Computed values

According to rev-vdW-DF2//r2SCAN+rVV10, the etch step *Ga + *AsH + HF(g) + NH3(g) → *Ga-F + *AsH-H + NH3(g) (HF splitting its H-F bond over Ga and AsH, with NH3 as the proton's relay) on GaAs(100)-(2×2), ending in As dimers with one H each (1.28 nm² cell) (remark: not checked against measurements; a higher saddle may lie on the way; a lower path may exist; the saddle covers only a later part of the step; the saddle covers only part of the step) has a barrier for the reverse step, starting from the adsorbed products of 0.42 eV.
At the DD-PBE0 on HSE06 geometries level, N on O's site next to a vacancy of Al in theta-Al2O3 (space group C2/m) (charge -3, spin 1/2, on the Al site with 4 O at a mean 1.77 Å and the O site with 3 Al at a mean 1.83 Å, about Cs symmetry, nucleus: Al with 4 O at 1.76 to 1.83 Å, 2.47 Å from the atom with the most spin, mean of 2 alike) (remark: the isotropic part lacks core polarization) shows an a$_{iso}$(²⁷Al) of -5.27 MHz and a ²⁷Al dipolar hyperfine coupling b (A$_∥$ = a$_{iso}$ + 2b) of 0.66 MHz.
According to DD-PBE0 on HSE06 geometries, Cu substituting for Zn complexed with S substituting for O in ZnO (charge 0, spin 1/2, about Cs symmetry, nucleus: Zn with 3 O at 1.96 Å and 1 S at 2.25 Å, 3.66 Å from the atom with the most spin, mean of 2 alike) (remark: the isotropic part lacks core polarization) has an isotropic hyperfine coupling constant of ⁶⁷Zn of -2.27 MHz and an axial hyperfine parameter b(⁶⁷Zn) (where A∥ = a + 2b) of -0.21 MHz.
According to PBEsol + Kubo-Greenwood, antisite mixing between the sublattices of cubic AlSc (space group Pm$\bar{3}$m) (long-range order 0.75, with 1 for full order and 0 for random, initialized ferromagnetically, frozen ions, averaged over directions, 1/ρ = 1/ρ↑ + 1/ρ↓) (remark: not checked against measurements; spin mixing could raise it; relaxed without spin) has a residual electrical resistivity of 153 μΩ-cm.
At the HSE06 on r2SCAN+rVV10 geometries level, monolayer HfS2 on a polar monolayer of CuInP2Se6 (√3×√3 on 1×1 cells, rotated by 30°, the polar layer strained to fit, the polar layer's dipole away from HfS2, which lies on its side without the Cu) (remark: not checked against measurements) shows a calculated E$_g$ of 1.31 eV.
At the r2SCAN ΔSCF on r2SCAN+rVV10 geometries level, a surface Ti atom (bonded to 5 O, and to O of the adsorbate; 0.7 Å below the adsorbate-free surface's top heavy atom) beside intact adsorbed hexafluoroacetylacetone (enol) on bare anatase TiO2(101) (coverage 0.86 per nm²) (remark: its lab check passed, but had no case like this; at best metastable, as a reacted form is lower; less sure, as electrons probably drifted into a level that the hole pulls down; less sure for a transition metal in a compound) shows a Ti 2p3/2 chemical shift referenced to the substrate's own Ti 2p3/2 line of -0.04 eV and a Ti 2p3/2 XPS shift due to final-state effects, measured from the substrate's own peak of -0.04 eV.
According to r2SCAN+rVV10, a 4-atom Au cluster on hydroxylated monoclinic HfO2(-111), with 2.3 terminal OH and 2.3 bridging OH per nm² (lowest flat-lying form) has a minimum Au-Au interatomic distance in the cluster of 2.51 Å, a shortest bond length to surface O of 2.15 Å, an overall charge state of the cluster from Bader charge analysis of -0.22 e, a Σm_Hirshfeld over the cluster atoms (spin only) of 0.0 μ_B and an adhesion energy from a single-point free-cluster reference at the supported geometry (positive if bound) of 4.19 eV.
At the DFT-r2SCAN level, polar orthorhombic (Pca21) HfO$_2$ with Mg on 6.25% of the cation sites and Mo on 6.25% of the cation sites (unstressed, one Hf$_{28}$Mg$_2$Mo$_2$O$_{64}$ special quasi-random structure, single-domain, long axis labelled 1, positive 3 along the polarization relative to the fluorite parent phase) (remark: not checked against measurements) shows a piezoelectric stress constant e33 of -1.53 C/m2, a piezoelectric stress constant e31 of -2.80 C/m2, a piezoelectric stress constant e32 of -1.71 C/m2, a piezoelectric stress constant e15 of -0.44 C/m2 and a piezoelectric stress constant e24 of 0.65 C/m2.
At the rev-vdW-DF2 level, the TS for inward diffusion of N at Cu(100) (weakest-bound N_ads of 3 per cell (5.1 atoms nm⁻²), between its minimum-energy sites on the surface and in the first 2.15 Å below, coadsorbates staying on the surface) shows a height of N relative to the top atomic plane of the clean surface of -0.41 Å, a N–Cu NN distance of 1.83 Å, a distance from N to its nearest N neighbor in the adlayer of 3.65 Å and a partial charge on N from Bader analysis of -1.05 e.
According to r2SCAN ΔSCF on r2SCAN+rVV10 geometries, a Sb atom (in C6H18ClSb2Si2; bonded to 2 Si and Sb) of the adsorbed product of the step O-SbCl2* + Sb(SiMe3)3 → O-SbCl(Sb(SiMe3)2)* + SiMe3Cl (earlier: SbCl3 binds at O-H and loses Cl as HCl) on α-cristobalite SiO$_2$ (101) with silanol number α$_{OH}$ = 4.9 nm⁻² (single silanols) (adsorbate coverage of 0.61 per nm²) (remark: its lab check passed, but had no case like this; its calibration, in a metal, may not carry over; the product may have lower forms; less sure, as electrons probably drifted into a level that the hole pulls down) has a binding energy E$_b$ of the antimony 3d5/2 level with respect to the vacuum level of the surface without adsorbates (calibrated to one measured line) of 533.24 eV.
According to LAK on r2SCAN geometries, a Ga atom (bonded to 4 O at 1.83 to 1.88 Å) in Ga-Zn-O in the amorphous phase (Ga:Zn at. ratio 2:1) (no defects, quench #5) (remark: such values missed their lab check; a learned potential made the glass) has a gallium-71 quadrupolar coupling C_Q of 9.7 MHz.
According to HSE06 on r2SCAN geometries, an O atom (bonded to 1 In and 2 Ga; 3.83 Å from the defect) (the lower in coupling of 2 such) at an O vacancy holding one H (charge +1; as H on metal; the missing O was bonded to 1 In, 1 Ga and 1 Zn; nearest metals Ga at 1.8 Å, In at 2.1 Å, Zn at 2.3 Å, Ga at 3.1 Å and In at 3.7 Å) in amorphous multicomponent oxide with In, Ga and Zn cations in a mole ratio of 3:2:1 (remark: such values missed their lab check; a learned potential made the glass) has a ¹⁷O quadrupolar coupling constant C_Q of 5.36 MHz.
At the DFT-r2SCAN level, a Zn atom (bonded to 4 O; 3.61 Å from the defect) at interstitial H (charge -1; as H on metal; nearest metals Ga at 1.6 Å, Zn at 1.7 Å, Zn at 2.8 Å, Ga at 3.1 Å and Zn at 3.4 Å) in Ga-Zn-O in the amorphous phase (Ga:Zn at. ratio 1:2) (remark: not checked against measurements; a learned potential made the glass; usually not the lowest form at this charge; includes a lasting rearrangement of the glass; without the cell's charged background, about 0.2 eV higher per unit of positive charge; with the core hole its sign may differ) shows an initial-state chemical shift of the Zn 1s binding energy from its mean in the defect-free film of -0.36 eV and an initial-state chemical shift of the Zn 1s XPS binding energy from the same atom's defect-free value of -0.05 eV.
According to DFT-r2SCAN, substitutional N on an O site with added H near the amorphous Al$_2$O$_3$/amorphous InGaZnO$_4$ interface (depth in a-InGaZnO$_4$ = 6.6 Å, relative to interface 2) (remark: one site in one model; one charge is only metastable; the glass itself may hold the carrier; the passivant doesn't stay bonded at the defect; includes a wider rearrangement of the stack; an unsure charge correction; its depth differs with its charge; the same calculation in HSE06 missed its lab check) has an E$_t$ − E$_v$ (+6/+5), a-InGaZnO$_4$ of 2.35 eV and an E$_t$ − E$_v$ (+3/+2), a-InGaZnO$_4$ of -0.09 eV.
At the DFT-HSE06 level, Mg on Zr's site next to Ta on Zr's site in monoclinic ZrO2 (space group P21/c) (charge 0, spin 1/2, about C1 symmetry, nucleus: Zr with 7 O at 2.03 to 2.27 Å, 2.2 Å from the atom with the most spin) (remark: this charge is never the stable one; the isotropic part is numerically unsure by about 3 MHz; the isotropic part lacks core polarization) shows a ⁹¹Zr hyperfine interaction tensor eigenvalue closest to zero of 10.3 MHz, an A(⁹¹Zr) principal value (middle in magnitude) of 10.6 MHz and a zirconium-91 principal hyperfine coupling (largest in magnitude) of 12.4 MHz.
According to PBEsol on r2SCAN geometries, the recoil ejection of N from the surface of bare β-Si3N4(10-10) (N atom 0.02 Å below the topmost atom, with 3 N-Si bonds to the surface, recoil along the outward surface normal, 1.32 nm² cell, 0 K) (remark: not checked against measurements) has a frozen-geometry removal energy E$_{rem}$ of neutral N of 10.19 eV.
According to r2SCAN+rVV10, As substituting for Si at the coincidence interface of tetragonal MoSi2(110) with two sheets of graphene (most stable site, one solute atom per 0.71 nm², matched at 4:13 surface cells, rotated by 13.9°, graphene strained by 2.1% and 1.8%) (remark: an idealized interface, with no sites tried inside the graphene) has a nearest Si neighbor distance of the As solute of 2.59 Å, a nearest Mo neighbor distance of the As solute of 2.62 Å, a nearest C neighbor distance of the As solute of 3.13 Å, a Bader charge of the As solute of -0.47 e and a volume of the Voronoi polyhedron around the As solute of 17.4 Å3.
At the DFT-r2SCAN level, 3C-SiC (space group F-43m) doped with 1.5×10²¹ cm⁻³ V occupying 3.12% of the Si sites (neutral dopant in a -42m configuration, repeated periodically, cell clamped at the dopant-free r2SCAN lattice, SO coupling ignored) (remark: not checked against measurements; another form is close in energy, and other methods may prefer it) shows a CB group velocity divided by that of the pristine host, corrected for supercell folding and taken at the level one electron per impurity atom would reach of 0.83, an unfolded CB spectral weight at E$_F$ assuming 1 e⁻ per dopant of 76 %, a V character of the conduction band at the Fermi level corresponding to one electron per dopant of 26 % and a wavefunction weight of the undoped conduction band on the replaced atom, at the nominal Fermi level for one electron per impurity atom of 2.3 %.
According to optB88-vdW//rev-vdW-DF2, CH$_2$CH(CH$_2$)O(ads) → CH$_2$CHCH$_2$(ads) + O(ads) on the Pt(111) surface (remark: the same calculation in rev-vdW-DF2 missed its lab check) has an activation energy from the adsorbed reactant of 1.13 eV.
According to optB86b-vdW on r2SCAN geometries, an interstitial Si atom in hexagonal NbB$_2$ (space group P6/mmm) (remark: not checked against measurements; it pushes an atom of B off its site) has an E$_{sol}$(Si) vs. bulk Si of 7.55 eV.
According to r2SCAN on r2SCAN+rVV10 geometries, a C atom (bonded to 3 H and C; one of 3 alike) of intact adsorbed AlEt3 on F-terminated Si(100)-(2×1) (one F per dimer atom) (adsorbate coverage of 0.85 per nm²) (remark: at best metastable, as a reacted form is lower) has a ground-state partial charge on C from Bader analysis of -0.03 e, an atoms-in-molecules (AIM) charge on C with the core vacancy present and its charge counted of -1.10 e, a Bader electrons gained by the adsorbate upon core-hole creation (overestimates the charge transfer) of 0.08 and a range (max − min) of C 1s shifts over like atoms in the initial-state approximation of 0.23 eV.
At the r2SCAN ΔSCF on r2SCAN+rVV10 geometries level, an N atom (in NH2; bonded to 2 H, and to Si of the surface) of reacted NH (turned into NH2 (with H from the slab, on Si)) on Si$_{0.5}$Ge$_{0.5}$(100)-(2×1) with the dangling bond of every dimer atom saturated by one H (adsorbate coverage of 0.82 per nm²) (remark: not checked against measurements; one random arrangement of the alloy; other products may be lower) shows a N 1s chemical shift referenced to the nitrogen atom bonded to 3 H in the free NH$_3$ molecule of -2.45 eV, an initial-state component of the N 1s binding energy shift with respect to N coordinated by 3 H atoms in gaseous NH$_3$ of 0.68 eV and a final-state component ΔE$_{final}$ of the N 1s shift from N bonded to 3 H in NH$_3$ gas of -3.13 eV.
At the DD-PBE0 on HSE06 geometries level, Y on Al's site next to a vacancy of Al in wurtzite AlN (space group P63mc) (charge -2, spin 1/2, about Cs symmetry, nucleus: N with 3 Al at 1.80 to 1.82 Å, 3.44 Å from the atom with the most spin, mean of 2 alike) shows an isotropic part of the nitrogen-14 hyperfine tensor of 1.48 MHz, a ¹⁴N dipolar HFCC A$_{dip}$ (A∥ = A$_{iso}$ + 2A_dip) of 0.93 MHz, a ¹⁴N nuclear quadrupole coupling constant of -0.64 MHz and a net spin within the atom's Voronoi cell of 0.016 electrons.
At the r2SCAN+rVV10//rev-vdW-DF2 level, the reaction Sc(acac)3(g) + SiH3Cl(g) → ScSi(s) + 9/4 CH3C(O)CHCCH2(g) + 15/4 CO(g) + 19/4 H2(g) + HCl(g) (acac: acetylacetonate) (remark: this method missed its lab check, putting depositions too far uphill) shows a reaction energy without zero-point or thermal corrections of 16.73 eV, a reaction free energy at 200 °C with each gas at 1 bar of 8.51 eV, a reaction free energy at 300 °C with each gas at 1 bar of 7.06 eV and a reaction free energy at 400 °C with each gas at 1 bar of 5.62 eV.
According to PBEsol on r2SCAN geometries, dissolved Be in ZrSi2 (space group Cmcm) (rich limits set by the pure elements or spontaneous vacancies, ignoring other compounds) (remark: the same calculation in r2SCAN missed its lab check) has an equilibrium activation energy for diffusion by the Si vacancy mechanism, relative to its most stable site (Zr-rich limit) of 1.56 eV and an activation energy for Si-vacancy-mediated diffusion at equilibrium under Si-rich conditions, referenced to the most stable site of 2.70 eV.
At the LAK on r2SCAN geometries level, AlSb (F-43m) with 6.25% of the Sb atoms replaced by Te (1.1×10²¹ cm⁻³) (non-SOC calculation, ordered array of charge-neutral dopants, undoped r2SCAN+rVV10 cell parameters) (remark: not checked against measurements) shows an E$_c$(L) − E$_{CBM}$ in the undoped host of 0.216 eV, a L-valley energy shift with respect to the CB edge due to doping of -0.038 eV, a Γ-valley energy relative to the conduction band minimum in the undoped host of 0.706 eV and a shift of the Γ-point conduction band valley relative to E$_C$ after doping of -0.118 eV.
According to r2SCAN+rVV10, ZrCl$_4$ on the clean diamond(100)-(2×1) surface with symmetric dimers (molecular adsorption, coverage 0.99 nm⁻²) (remark: this method missed its lab check; partly dissociated, with a bond stretched by over 18%) has an adsorption energy (negative if bound) of -1.68 eV.
At the harmonic transition-state theory on rev-vdW-DF2 level, the reaction Mo(PF3)6* → Mo(PF3)5* + PF3* on Mo/N-terminated β-Mo2N(001) (remark: this method missed its lab check on barriers; a lower path, on which other bonds change too, may exist; only an estimate, as no saddle converged; further bonds break past the saddle) shows a log10 of the rate constant of the forward reaction in s⁻¹ at 200 °C of 3.6, a log10 of the rate constant of the forward reaction in s⁻¹ at 300 °C of 5.1, a log10 of the rate constant of the forward reaction in s⁻¹ at 400 °C of 6.1, a log₁₀(k_−1/s⁻¹), reverse step, per site with θ = 1 for each reacting adsorbate, T = 300 °C of -14.3 and a log₁₀ of the surface reaction probability per collision from the gas phase at 300 °C of -7.8.
At the DFT-r2SCAN level, an Al-vacancy defect near the interface of pseudomorphically strained Al$_{0.5}$Ga$_{0.5}$N on GaN(0001) (6.0 Å from interface 2 into the Al$_{0.5}$Ga$_{0.5}$N facing the N-polar (000$\bar{1}$) face of GaN, bonded to 4 N) (remark: one site in one model; a broken-symmetry spin state; the same calculation in HSE06 missed its lab check) shows an effective U for charge state 0 of 0.90 eV.
According to r2SCAN with semicore states, the 12 In atoms in amorphous In-Ga-Zn oxide (In:Ga:Zn = 1:4:1) (defect-free, quenched sample 7) (remark: such values missed their lab check, which had only other elements; a learned potential made the glass) has an all-site mean magnitude of C_Q (e²qQ/h) for ¹¹⁵In of 197 MHz, an average magnitude of C_Q(¹¹⁵In) for the 6 In atoms bonded to 5 O of 186 MHz and an average magnitude of C_Q(¹¹⁵In) for the 6 In atoms bonded to 6 O of 207 MHz.
At the rev-vdW-DF2 level, Si$_3$H$_8$ adsorbed on the N(CH$_3$)$_2$-precovered, Si-terminated C54-TiSi$_2$(111) surface (3.7 N(CH$_3$)$_2$/nm²) (A = 1.36 nm²) (remark: an adsorbed state may be short-lived; it may split as it lands) shows a Bader charge on the adsorbate (net) of -0.01 e, an adsorption-induced work function change of 0.09 eV and a highest-frequency harmonic mode of the adsorbate of 2158 cm-1.
According to binary-encounter-Bethe (BEB) theory on G0W0 levels//ωB97X-D3(BJ), gaseous PdH (name: palladium monohydride) (remark: not checked against measurements) has a Maxwellian electron-impact ionization rate coefficient at T$_e$ = 2 eV of 4.7e-16 m³/s, a Maxwellian electron-impact ionization rate coefficient at T$_e$ = 3 eV of 3e-15 m³/s, a Maxwellian electron-impact ionization rate coefficient at T$_e$ = 5 eV of 1.6e-14 m³/s and a Maxwellian electron-impact ionization rate coefficient at T$_e$ = 10 eV of 6.5e-14 m³/s.